We ran DFT-HSE06 on Rb₂SrZn₂Se₂S₂ [Cm, monoclinic] (remark: doubtful: it includes the strain energy of another functional's geometry) and found that its mixing enthalpy with respect to C2/m Rb₂SrZn₂S₄ and C2/m Rb₂SrZn₂Se₄ is 4.753 meV/atom.